Crystal; System; Functional; Remark; Result
a rearranged form of fluorinated rutile TiO2(110), with terminal F and bridging F, after replacing 2.6 O per nm² by 2 F each; 1.15 nm² cell; r2SCAN+rVV10; "a rebuilt layer, which a real surface needn't reach; sensitive to the slab's thickness"; "mean Bader charge before the modification, lifted surface Ti bonded to 1 F of the added atoms 2.36 e; average Bader charge after modification on lifted surface Ti bonded to 1 added F 2.41 e; mean length of the intact back bonds to F, O before the modification (lifted surface Ti bonded to 1 F of the added atoms) 1.933 Å; mean length of the intact back bonds to F, O after the modification (lifted surface Ti bonded to 1 F of the added atoms) 1.948 Å"
Ru(0001) surface with a (2×2) quarter-monolayer oxygen overlayer at hcp sites and 15.9 subsequently adsorbed chlorine atoms per nm²; 1.01 nm² supercell; r2SCAN+rVV10; a rebuilt layer, which a real surface needn't reach; "pre-modification mean Bader charge of surface Ru that becomes bonded to 1 added Cl 0.17 e; mean Bader charge of surface Ru bonded to 1 added Cl, after modification 0.37 e"
initially unpassivated aluminum (100) surface with nitrogen adsorbed to an areal density of 18.9 atoms/nm²; 1.27 nm² supercell; r2SCAN+rVV10; a rebuilt layer, which a real surface needn't reach; "mean Bader charge before the modification, lifted surface Al bonded to 4 N of the added atoms 0.00 e; average Bader charge after modification on lifted surface Al bonded to 4 added N 2.49 e; pre-modification mean bond distance of intact back bonds to Al for lifted surface Al coordinated by 4 added N 2.847 Å; ⟨d_Al–Al⟩ of intact back bonds on the modified surface (lifted surface Al bearing 4 added N) 2.883 Å"
reconstruction of the clean β-phase Si3N4 (0001) face, after HF adsorption (1.3 molecules nm⁻²); 1.50 nm² supercell; r2SCAN+rVV10; -; "pre-modification mean Bader charge of surface N that becomes bonded to 1 added H -2.25 e; mean Bader charge of surface N bonded to 1 added H, after modification -1.97 e; pre-modification average N–Si back-bond distance (bonds that remain unbroken) at surface N sites that bind 1 added H 1.653 Å; mean bond distance from surface N carrying 1 added H to its back-bonded Si neighbours, intact bonds, after modification 1.747 Å"
initially unpassivated silver (100) surface with fluorine adsorbed to an areal density of 3.0 atoms/nm²; 1.33 nm² supercell; r2SCAN+rVV10; -; "pre-modification mean Bader charge of surface Ag that becomes bonded to 1 added F -0.02 e; mean Bader charge of surface Ag bonded to 1 added F, after modification 0.17 e; mean d(Ag–Ag) of intact back bonds, pre-modification, surface Ag receiving 1 added F 2.870 Å; ⟨d(Ag–Ag)⟩ of the intact back bonds after modification for surface Ag bonded to 1 of the added F atoms 2.880 Å"
GaN(10-10), with one OH on each top Ga and one H on each top N, after replacing 6.1 OH per nm² by Br; 0.99 nm² cell; r2SCAN+rVV10; -; "pre-modification mean Bader charge of surface Ga that becomes bonded to 1 added Br 1.75 e; mean Bader charge of surface Ga bonded to 1 added Br, after modification 1.61 e; pre-modification average Ga–N back-bond distance (bonds that remain unbroken) at surface Ga sites that bind 1 added Br 1.946 Å; mean bond distance from surface Ga carrying 1 added Br to its back-bonded N neighbours, intact bonds, after modification 1.948 Å"
initially unpassivated palladium (111) surface with fluorine adsorbed to an areal density of 15.3 atoms/nm²; 0.79 nm² supercell; r2SCAN+rVV10; "a rebuilt layer, which a real surface needn't reach; its electronic state is in doubt; r2SCAN+rVV10's magnetism here may be an artefact"; "mean Bader charge before the modification, lifted surface Pd bonded to 4 F of the added atoms -0.04 e; average Bader charge after modification on lifted surface Pd bonded to 4 added F 1.18 e; pre-modification mean bond distance of intact back bonds to Pd for lifted surface Pd coordinated by 4 added F 2.751 Å; ⟨d_Pd–Pd⟩ of intact back bonds on the modified surface (lifted surface Pd bearing 4 added F) 3.119 Å"
initially clean monoclinic WO3(001) with 0.9 O per nm² each replaced by 2 F; 1.08 nm² supercell; r2SCAN+rVV10; -; "pre-modification mean Bader charge of surface W that becomes bonded to 1 added F 3.17 e; mean Bader charge of surface W bonded to 1 added F, after modification 3.17 e; pre-modification average W–O back-bond distance (bonds that remain unbroken) at surface W sites that bind 1 added F 1.872 Å; mean bond distance from surface W carrying 1 added F to its back-bonded O neighbours, intact bonds, after modification 1.867 Å"
O adsorbed on clean NiAl(110), coverage 26.0 nm⁻²; 0.92 nm² supercell; r2SCAN+rVV10; a rebuilt layer, which a real surface needn't reach; "mean Bader charge before the modification, lifted surface Al bonded to 4 O of the added atoms 2.00 e; average Bader charge after modification on lifted surface Al bonded to 4 added O 2.55 e; avg. Al–Ni backbond length, pre-modification (only bonds left intact, raised surface Al with 4 added O attached) 2.411 Å; mean intact Al–Ni back-bond length after modification for a raised surface Al atom bound to 4 added O 2.695 Å"
HCl-modified AlN(0001) (1.0 HCl adsorbed per nm², top Al initially 75% OH-capped and 25% H2O-capped); 1.00 nm² supercell; r2SCAN+rVV10; "a rebuilt layer, which a real surface needn't reach; the polar slab has an unscreened field; the starting surface has a lower form"; "pre-modification mean Bader charge of surface N that becomes bonded to 1 added H -2.49 e; mean Bader charge of surface N bonded to 1 added H, after modification -2.00 e; pre-modification average N–Al back-bond distance (bonds that remain unbroken) at surface N sites that bind 1 added H 1.890 Å; mean bond distance from surface N carrying 1 added H to its back-bonded Al neighbours, intact bonds, after modification 1.901 Å"
initially unpassivated tungsten (110) surface with bromine adsorbed to an areal density of 10.6 atoms/nm²; 0.85 nm² supercell; r2SCAN+rVV10; -; "pre-modification mean Bader charge of surface W that becomes bonded to 2 added Br -0.07 e; mean Bader charge of surface W bonded to 2 added Br, after modification 0.30 e; mean d(W–W) of intact back bonds, pre-modification, surface W receiving 2 added Br 2.717 Å; ⟨d(W–W)⟩ of the intact back bonds after modification for surface W bonded to 2 of the added Br atoms 2.727 Å"
4H-SiC(0001), with one H on each top Si atom, after replacing 3.1 H per nm² by Br; 0.98 nm² cell; r2SCAN+rVV10; on the hexagonally stacked one of this polytype's two terraces; "pre-modification mean Bader charge of surface Si that becomes bonded to 1 added Br 2.87 e; mean Bader charge of surface Si bonded to 1 added Br, after modification 2.86 e; pre-modification average Si–C back-bond distance (bonds that remain unbroken) at surface Si sites that bind 1 added Br 1.879 Å; mean bond distance from surface Si carrying 1 added Br to its back-bonded C neighbours, intact bonds, after modification 1.870 Å"